Computed values

compound	symmetry	method	remark	static dielectric constant κ	measured
triclinic Sr₂Te₃	#2	PBEsol	doubtful	29.6	-
trigonal RbLiTiF₆	#149	PBEsol	-	6.2	-
AlB5N6	P3m1	PBEsol	-	8.0	-
ferroelectric LiTaO₃	#161	PBEsol	-	40.5	static permittivity = 41
rhombohedral Li₆TeO₆	#148	PBEsol	doubtful	6.1	-
Cu3VSSe3	R3m	PBEsol	-	9.0	-
CaLu2O4	Fd-3m	PBEsol	-	14.0	-
VPO5	P42/mbc	PBEsol	-	11.5	-